Simulation summary

Crystal	System	Functional	Remark	Work function [eV]
GeSb2Se4	sheet, two layers, parallel, Se over a deeper Se	rev-vdW-DF2	doubtful	4.70
VS2	sheet	PBEsol	-	5.96
Pt3Se4Te2	two-dimensional crystal, two layers, turned 180°, Se over Te	optB88-vdW	doubtful	5.46
VSSe	sheet	PBE+D3(BJ)	doubtful	5.44
niobium disulphide	two-dimensional crystal	r²SCAN+rVV10	-	6.23
HfSTe	two-dimensional crystal, two layers, turned 180°, Te over S	PBE+D3(BJ)	doubtful	4.83
TaSe2	sheet, two layers, parallel, Se over a hollow	LDA	-	5.68
B2S2Te	two-dimensional crystal, two layers, turned 180°, S over S	PBE+D3(BJ)	-	3.68
carbon	two-dimensional crystal	rVV10	doubtful	4.29
boron antimonide	two-dimensional crystal, two layers, turned 180°, Sb over a hollow	SCAN	-	4.87
vanadium ditelluride	two-dimensional crystal, two layers, turned 180°, Te over a hollow	LDA	-	5.29
CdSiSeTe2	two-dimensional crystal, two layers, turned 180°, Te over Te	rev-vdW-DF2	doubtful	4.74
cobalt dioxide	two-dimensional crystal	r²SCAN+rVV10	-	8.10
InPN2	two-dimensional crystal, two layers, turned 180°, N over N	PBE+D3(BJ)	doubtful	4.17
TiSe2	sheet, two layers, turned 180°, Se over Se	PBE+D3(BJ)	-	5.32
gallium antimonide	two-dimensional crystal, two layers, turned 180°, Sb over Sb	r2SCAN	-	4.46
hafnium ditelluride	two-dimensional crystal, two layers, parallel, Te over a deeper Te	LDA	-	5.01
SnSeTe	two-dimensional crystal, two layers, turned 180°, Te over Se	PBE+D3(BJ)	doubtful	5.29
Pt2SeTe	sheet	PBE+D3(BJ)	doubtful	4.54
ferrous iodide	two-dimensional crystal	LDA	-	5.14
zirconium ditelluride	two-dimensional crystal, two layers, parallel, Te over Te	PBE+D3(BJ)	-	4.85
CuAl2S4	two-dimensional crystal, two layers, parallel, S over a deeper S	PBE+D3	doubtful	6.59
AuInSe2	two-dimensional crystal, two layers, turned 180°, Au over Au	PBE+D3	doubtful	4.30
HfSeTe	sheet	r2SCAN	-	4.77
SrPbPI	two-dimensional crystal, two layers, parallel, Pb over I	LDA	doubtful	6.16
tantalum(IV) sulfide	two-dimensional crystal, two layers, turned 180°, S over S	LDA	-	6.10
GeSb2S4	two-dimensional crystal, two layers, turned 180°, S over Ge	LDA	doubtful	5.99
SbGaSe2Te	two-dimensional crystal, two layers, turned 180°, Se over Se	PBEsol+D3	doubtful	4.10
CrPI	sheet, two layers, parallel, P over Cr	rSCAN	doubtful	4.75
VAsBr	two-dimensional crystal, two layers, turned 180°, As over a hollow	LDA	doubtful	4.41
TaSTe	sheet, two layers, parallel, S over S	LDA	doubtful	4.35
ZrTiBr2	two-dimensional crystal, two layers, parallel, Br over a hollow	LDA	doubtful	4.42